At the ωB97X-D3(BJ) level, gaseous Hf(OMe)3(OSiMe3)⁺ (doublet, cation of: trimethoxo(trimethylsiloxo)hafnium) shows a Hirshfeld α−β population on the OSiMe3 ligand of 0.99.